{"formula": "Pt2Ag3", "case": "(110) thin film, film thickness ~9 Å, {210}-oriented with respect to the parent cubic axes, Cu in place of the outermost Ag", "xc": "HSE06", "calculated VBM–CBM gap [eV]": 0.00}
{"formula": "CsCdAs", "sg": "P4/nmm", "xc": "HSE06", "calculated VBM–CBM gap [eV]": 0.83}